Computed values

[r2SCAN meta-GGA] Mg3WN4 in C2/m: hole mass (harmonic mean over directions) = 0.787 m_e